{"compound": "(112̄0) ordered Ga₀.₆Al₀.₄P surface", "space_group": "R3m, rhombohedral", "system": "7.8 Å film", "method": "DFT-PBE", "mean distance to the nearest neighbour [Å]": 2.354, "distance between the film's outermost nuclei [Å]": 6.274, "shortest distance between two atoms [Å]": 2.341}
{"compound": "ordered MoS₀.₂₅Se₁.₇₅", "space_group": "P3m1, trigonal", "system": "Cl_Se (site 7 of 7), 1 in 21", "method": "PBE+D3(BJ)", "lattice constant a [Å]": 3.253, "lattice constant c [Å]": 25.17, "mean distance from the doped site to its 3 nearest neighbours [Å]": 2.478, "change in volume per atom [%]": -0.693}
{"compound": "TaSiC2", "space_group": "P63mc", "method": "PET-OMat-S (machine-learned potential)", "bulk modulus [GPa]": 192}
{"compound": "TiCo₆Si₃Ge₃", "space_group": "P3m1, trigonal", "method": "DFT-PBEsol", "density of states within about 0.4 eV of the Fermi level [states/eV per atom]": 0.690, "spin polarisation near the Fermi level [%]": -0.69, "largest spin moment on one atom [μB]": 0.111, "energy of mixing from TiCo6Ge6 and TiCo6Si6 in the P6/mmm structure [meV/atom]": 15.23}
{"compound": "NaSnP", "space_group": "P63mc", "system": "(11-20) surface, 3.9 Å film", "method": "TPSS", "remark": "doubtful: it includes the strain energy of another functional's geometry", "surface energy [J/m2]": 0.47}
{"compound": "Si₃GeSn₂", "space_group": "P3m1, trigonal", "method": "DFT-PBEsol", "volume [Å³/atom]": 25.0}
{"compound": "ordered YIn₀.₅Ga₁.₅N₃", "space_group": "P31m, trigonal", "method": "PET-OMAD-S (machine-learned potential)", "volume [Å³/atom]": 14.2}
{"compound": "Ba₂CoNiO₅", "space_group": "P4/mmm, tetragonal", "method": "SevenNet-0 (machine-learned potential)", "bulk modulus [GPa]": 101}
{"compound": "Co (cobalt)", "system": "(110)-oriented film, about 9 Å thick", "method": "DFT-PBE", "density of states within about 0.2 eV of the Fermi level [states/eV per atom]": 1.096, "spin polarisation near the Fermi level [%]": -70.76, "largest spin moment on one atom [μB]": 1.853}
{"compound": "AlInGa₄As₆", "space_group": "C222, orthorhombic", "method": "PBE+D3", "energy of formation [eV/atom]": -0.34}
{"compound": "MnSe (manganese selenide)", "space_group": "C2/m, monoclinic", "system": "Cl_Se, under +2% of biaxial strain in the (11-20) plane, 1 in 18", "method": "MACE-MPA-0 (machine-learned potential)", "substitution energy [eV]": -0.01}
{"compound": "ordered W₀.₅Mo₀.₅", "space_group": "Cmme, orthorhombic", "system": "Nᵢ×, under -1.6% of biaxial strain in the (001) plane ({110} on the underlying cubic axes), 36-atom cell, W-rich", "method": "DFT-PBEsol", "remark": "doubtful", "defect formation energy [eV]": 1.01}
{"compound": "Cu₆SeS₅", "space_group": "P3m1, trigonal", "system": "Vac_Cu× (site 1 of 6), 36-atom cell", "method": "DFT-PBE", "density of states within about 0.4 eV of the Fermi level [states/eV per atom]": 0.400}
{"compound": "(100) CaNi₂Ge₂ surface", "space_group": "I4/mmm, tetragonal", "system": "6.1 Å film", "method": "DFT-PBEsol", "work function [eV]": 3.90}
{"compound": "Cu (copper)", "system": "(111)-oriented film, about 10 Å thick, with Pd for the outermost Cu", "method": "DFT (r2SCAN)", "work function [eV]": 5.17}
{"compound": "MnPdTe2", "space_group": "P-3m1", "system": "(10-10) surface, 3.6 Å film", "method": "DFT (LDA)", "work function [eV]": 4.88}